Simulation summary

DFT-PBEsol run on Hf2Ti2NbN5 (space group R-3m) (remark: without LO-TO splitting) finished: highest zone-center phonon = 577 cm-1
DFT-HSE06 run on Lu-Hf-Ni-Ga compound LuHfNi₂Ga₄ (space group Amm2) finished: calculated band gap = 0.00 eV
DFT-PBEsol run on ordered Ba₀.₅Sr₀.₅Si₂ (space group P2/m) finished: formation energy = -0.41 eV/atom
DFT-HSE06 run on A15 V3Si (space group Pm-3n), +1% uniaxial strain along [110] finished: calculated band gap = 0.00 eV [measured: unstrained V3Si (Pm-3n): band gap 0 eV (a metal, no gap)]
DFT (LDA) run on Sn5Se4Te (space group I4/mmm) (remark: doubtful: it includes the strain energy of another functional's geometry) finished: formation energy = -0.42 eV/atom
DFT-PBEsol run on In6AsSb5 (space group Pmm2) finished: lowest optical phonon at the zone centre (negative if imaginary) = 34.30 cm⁻¹
r2SCAN+SOC run on TaWN₂ (tantalum tungsten nitride) (space group Imm2) finished: formation energy = -0.75 eV/atom
DFT-HSE06 run on PdSnTeSe₃ (space group P2₁) finished: calculated smallest direct gap = 0.845 eV
DFT-r2SCAN run on Zr₄AlCN₄ (space group Imm2) finished: density of states within about 0.2 eV of the Fermi level = 0.226 states/eV per atom
HSE06+D3(BJ) run on NbW₃S₄Se₄ (space group Imm2), +1% uniaxial strain along [001] finished: density of states within about 0.4 eV of the Fermi level = 0.228 states/eV per atom
DFT-PBEsol run on ordered Cd₀.₅Zn₀.₅S (space group P-4m2), -1.6% biaxial strain in the (110) plane finished: strain normal to the (110) plane = 2.149 %
rVV10 run on C₃H₃IN₂O₃ (space group P2₁/m), at 3 GPa finished: calculated band gap = 2.21 eV